First-principles data

Compound; System; Theory; Remark; Result
otherwise passivated Si(110):H surface; reaction CH3* + H* → CH4(g) (recombinative desorption) at two top atoms that face each other across a trough (Si-CH3 and Ge-H), simulation box cross-sectional area: 1.25 nm2; RPBE//r2SCAN+rVV10; not checked against measurements; "reaction energy to the separated products 1.17 eV; ΔE_r to the adsorbed state, before desorption 1.22 eV; ΔE for desorption of the volatile product -0.05 eV"
I elimination from adsorbed SiI2N(CH3)2 to adsorbed SiIN(CH3)2 on Si-terminated ZrSi2(021) (lattice axes c < a < b); -; optB88-vdW//rev-vdW-DF2; not checked against measurements; ΔE_rxn (species adsorbed separately) -0.87 eV
Si(100)-(2×1), with one H on each dimer atom; etch step (*Si)2(*SiH)SiBr + Br2(g) → (*Si)2SiBr2 + *SiHBr (Br2 breaking the Si-Si dimer bond), 1.18 nm² cell; rev-vdW-DF2//r2SCAN+rVV10; "not checked against measurements; the molecule's second half may instead land elsewhere or escape"; E_rxn (product minus isolated reactants) -2.23 eV
cleavage of CH3C(CH2)NCCH3* into CH3CNC(CH2)CH2* and H* on the Al/Cu-terminated (101) surface of θ-phase CuAl2; -; rev-vdW-DF2; not checked against measurements; ΔE_rxn (species adsorbed separately) 0.20 eV
CaMgSi2O6 in the amorphous state; reaction Si-O + NH3 → Si-NH2 + H-O of one molecule with one Si-O bond, one bond selected for low E_TS, r = 1.7 Å, CN(attacked Si) = 5 O, CN(leaving O) = 2 Si, θ(Si–O–Si) = 126°; r2SCAN+rVV10; "this method missed its lab check on reaction energies; a learned potential made the glass; other bonds change too; the search is unsure in glasses with a metal"; E(product) − E(empty glass) − E(free molecule) -0.12 eV
reaction Si3H8* → SiH3SiHSiH3* + H* on Si-terminated PtSi(011) (axes b < a < c) precovered with 3.8 CH3 per nm²; slab area 1.58 × 10⁻¹⁴ cm² per cell; rev-vdW-DF2; not checked against measurements; ΔE_rxn (species adsorbed separately) -1.33 eV
LaF3(0001); ligand transfer F* + B(NMe2)3 → NMe2* + BF(NMe2)2, which hands NMe2 to a top La atom (originally bonded to 9 F), periodic surface cell, 1.33 nm² in area; HSE06-D3(BJ)//r2SCAN+rVV10; "not checked against measurements; other bonds change too"; "E_rxn, isolated reactants to isolated products 1.10 eV; ΔE_rxn (separated reactants → adsorbed products, before desorption) 0.55 eV; desorption energy of the gaseous reaction product 0.55 eV"
AlH(CH3)2Cl* → Al(CH3)2Cl* + H* on the Al-terminated NiAl(100) surface; -; r2SCAN+rVV10//rev-vdW-DF2; "this method puts whole depositions too far uphill; a bond is so stretched that an adsorbate may be little more than its pieces"; ΔE_rxn (species adsorbed separately) -0.11 eV
surface reaction OCCH2CC(O)O_ads → CCH2CC(O)O_ads + O_ads on single-crystal Ir(100); -; r2SCAN+rVV10//rev-vdW-DF2; not checked against measurements; ΔE_rxn (species adsorbed separately) -0.18 eV
Si3H8* + F* → SiH3SiH2SiH2* + HF* at the Si-terminated (10-12) facet of TaSi2 with 15.7 F per nm² already preadsorbed; slab area 1.53 × 10⁻¹⁴ cm² per cell; RPBE//rev-vdW-DF2; "not checked against measurements; the surface itself rearranges; the layer rearranges into a lower form than its reference; an adsorbed state may be short-lived; it may split as it lands; the layer rearranges into a higher form than its reference, and a lower one may exist; the layer has a lower arrangement that the search missed; the search may have missed a lower arrangement of the layer; may include a further rebuilding of the surface"; ΔE_rxn (species adsorbed separately) 1.37 eV
SiBrI* → SiI* + Br* on the Si-terminated Mo5Si3(110) surface; -; rev-vdW-DF2; not checked against measurements; ΔE_rxn (species adsorbed separately) -0.49 eV
elementary step CH3O* → CH3* + O* on the Si-terminated (210) surface of HfSi (cell with b < c < a); -; optB88-vdW//rev-vdW-DF2; not checked against measurements; ΔE_rxn (species adsorbed separately) -0.85 eV